Computed values

When the gas-phase protolysis AlH(CH3)2 + CH3CH2OH → Al(CH3CH2O)(CH3)2 + H2 is calculated with r2SCAN-D4//ωB97X-D3(BJ), the ΔH$_{rxn}$ at 298 K is -140.0 kJ/mol.
We ran r2SCAN on an O atom (bonded to 1 In and 3 Zn; 3.69 Å from the defect) at an O vacancy holding one H (charge +1; as H on metal; the missing O was bonded to 4 Zn; nearest metals Zn at 1.9 Å, Zn at 2.0 Å, Zn at 2.0 Å, Zn at 3.0 Å and Zn at 3.5 Å) in amorphous In-Zn oxide (In:Zn = 1:3) (remark: not checked against measurements; a learned potential made the glass; without the cell's charged background, about 0.2 eV higher per unit of positive charge; with the core hole its sign may differ) and found that its O 1s binding energy shift in the initial-state approximation, relative to the O mean in the pristine film is 0.24 eV and its O 1s binding energy shift in the initial-state approximation, relative to the same atom without the defect is 0.04 eV.
We ran HSE06-D3(BJ)//r2SCAN+rVV10 on the reaction N-H* + BF3 → N-BF2* + HF (first ligand exchange) on NH$_{2}$/NH-terminated β-Si$_{3}$N$_{4}$(0001) (6.0 and 6.0 nm⁻², respectively) (1.50 nm² cell) (remark: r2SCAN+rVV10 missed its lab check on barriers; a lower path may exist) and found that its energy barrier relative to the adsorbed reactants is 1.74 eV, its energy of the transition state with respect to the infinitely separated reactants is 0.29 eV and its reverse barrier from the adsorbed products is 0.56 eV.
We ran DD-r2SCAN + one-dimensional multiphonon theory with HSE06 coupling on a substitutional germanium impurity at the yttrium site in C-type yttria (on the Y site with 6 O neighbours at a mean 2.28 Å, net spin 0 μB at charge -1 and 1 μB at charge -2, in a metastable form at charge -1) (remark: one vibration describes it poorly; the carrier changes its orbital on the way; from an extrapolated curve; such values missed their lab check badly, and real capture can be far faster) and found that its direct nonradiative multiphonon electron capture cross section at T = 300 K, initial charge state -1 is 1.3e-17 cm².
When the removal of one surface atom as SiCl3(g) on 4H-SiC(0001), with one H on each top Si atom, after adsorbing 6.1 HCl per nm² (0.98 nm² cell) is calculated with r2SCAN+rVV10 (remark: not checked against measurements; a rebuilt layer, which a real surface needn't reach; an upper bound; on the hexagonally stacked one of this polytype's two terraces), the ΔE$_{rem}$ (minimum over sites found, any ligands supplied by the surface) is 3.73 eV.
We ran RPBE ΔSCF on r2SCAN+rVV10 geometries on a Br atom (in Br3Ti; bonded to Ti, and to 3 Ru of the surface) of reacted TiBr4 (split into Br3Ti (on O and Ru) and Br (on Ru)) on Ru(0001) with a quarter monolayer of atomic oxygen adsorbed at hcp hollows in a (2×2) arrangement (coverage 0.99 per nm²) (remark: not checked against measurements; other products may be lower) and found that its Br 3d5/2 BE shift (after adding the work function of the surface without adsorbates, reference: Br attached to Ti in TiBr$_{4}$ vapor) is -1.44 eV.
When an O atom (bonded to 3 Ga; 3.90 Å from the defect) at an O vacancy holding one H (charge -1; as H on metal; the missing O was bonded to 3 Ga; nearest metals Ga at 1.6 Å, Ga at 1.9 Å, Ga at 2.1 Å, Ga at 3.2 Å and Ga at 3.4 Å) in non-crystalline Ga$_{2}$O$_{3}$ is calculated with LAK on r2SCAN geometries (remark: such values missed their lab check; a learned potential made the glass; metals trap two of the electrons), the C_Q(¹⁷O) is 6.03 MHz.
We ran PBE0-D3(BJ)//ωB97X-D3(BJ) on the gas-phase protolysis SiF4 + CH3CH(CH3)OH → SiF3OCH(CH3)2 + HF and found that its ΔH$_{rxn}$ at 298 K is 22.9 kJ/mol.
We ran r2SCAN on PBEsol geometries on randomly placed Al vacancies in Ni3Al (Pm-3m) (5.8 per 100 lattice sites, or 23% of the Al sites, begun with parallel moments) (remark: any ferromagnetism of this host is weak, and may not be real; this functional tends to overestimate metals' moments) and found that its Fermi-level DOS per atom is 0.61 states/(eV atom).
When a Zn atom (bonded to 4 O; 3.02 Å from the defect) at two interstitial H from a split H2 (charge 0; as one H on metal and a hydroxyl; the metals nearest to either H are Zn at 1.6 Å, Zn at 2.5 Å, In at 2.6 Å, In at 2.6 Å and In at 2.8 Å) in amorphous 1:1:2 indium-gallium-zinc oxide is calculated with r2SCAN (remark: such values missed their lab check; a learned potential made the glass), the ⁶⁷Zn quadrupole coupling C_Q (eQV_zz/h) is -25.2 MHz and the η$_{Q}$ is 0.59.
We ran RPBE//r2SCAN+rVV10 on the reaction Ti(NMe2)4 → Ti(NMe2)3* + NMe2* (dissociative adsorption) on Ge(100)-p(2×2) with tilted dimers and no adsorbates (1.28 nm² cell) (remark: not checked against measurements) and found that its energy of reaction, from isolated reactants to product is 0.33 eV and its E$_{rxn}$ at the most stable site found (product vs. separated reactants) is 0.49 eV.
When a Ga atom (bonded to 4 O; 3.65 Å from the defect) at interstitial H (charge +1; as a hydroxyl; nearest metals In at 2.6 Å, Zn at 2.7 Å, In at 2.7 Å, Ga at 2.7 Å and In at 3.0 Å) in amorphous 2:1:2 indium-gallium-zinc oxide is calculated with r2SCAN (remark: not checked against measurements; a learned potential made the glass; without the cell's charged background, about 0.2 eV higher per unit of positive charge; with the core hole its sign may differ), the Ga 1s binding energy shift in the initial-state approximation, relative to the Ga mean in the pristine film is 0.15 eV and the Ga 1s binding energy shift in the initial-state approximation, relative to the same atom without the defect is 0.02 eV.
We ran transition-state theory on r2SCAN+rVV10 on the reaction Si-O + NH3 → Si-NH2 + H-O of one molecule with one Si-O bond in densified amorphous SiO2 (at one 1.65 Å bond picked for a low transition state, with the attacked Si bonded to 4 O, and the leaving O to 2 Si at an angle of 123° to the bond) (remark: not checked against measurements; the glass is a bond-switching model; may be several orders of magnitude too high; no tunnelling or back reaction) and found that its log10 rate coefficient (s⁻¹, molecule already at the bond, 25 °C) is 0.0 and its log10 per-bond rate (s⁻¹, equilibrated with 1 bar of gas, 25 °C) is -0.2.
When a single In adatom on bare NiSi(010), in the setting Pnma, whose b is the shortest axis is calculated with RPBE (remark: the same calculation in r2SCAN+rVV10 missed its lab check on metal adatoms; probably depends on the cell's size; the thin slab distorts; the surface is metastable, as it has a lower form), the adsorption energy referenced to the isolated gas-phase atom (negative if bound) is -2.624 eV.
When NH$_{2}$O⁻-induced Si–C bond scission in Si(OH)$_{2}$F–CH$_{3}$ (low-k OSG cluster model) in aqueous solution (3 further explicit waters, etchant at 1 mol/L, associative path) is calculated with DLPNO-CCSD(T)/CBS//B3LYP-D4 plus ωB97M-V/SMD solvation (remark: this method missed its lab check), the complexation free energy at 25 °C (reactant complex minus separated reactants) is -31.7 kJ/mol, the Gibbs energy of activation Δ‡G for TS1 measured from the isolated reactants (formation of the Si-O bond, 25 °C) is 15.3 kJ/mol, the free-energy difference at 25 °C (first intermediate, an adduct, minus separated reactants) is -14.0 kJ/mol, the free energy of the second transition state (Si–O bond formation and hydrogen transfer) with respect to the isolated reactants at 25 °C is 75.8 kJ/mol, the free energy of intermediate 2 (an adduct) with respect to the isolated reactants at 25 °C is 60.0 kJ/mol and the Gibbs free energy of TS3 relative to separated reactants, Si-C cleavage with H transfer, at 25 °C is 123.2 kJ/mol.
When an O atom (bonded to 2 In and 1 Ga; 3.51 Å from the defect) at an O vacancy with one H 2.1 Å away (charge -1; as H on metal; the missing O was bonded to 1 Ga and 2 Zn; the metals nearest to the vacant site are Zn at 1.4 Å, Ga at 1.6 Å, Zn at 2.8 Å, Zn at 3.4 Å and Zn at 3.6 Å) in non-crystalline InGaZnO$_{4}$ is calculated with HSE06 on r2SCAN geometries (remark: such values missed their lab check; a learned potential made the glass; metals trap two of the electrons, and in HSE06 such forms are almost never as stable as charge +1), the C_Q(¹⁷O) is 5.59 MHz.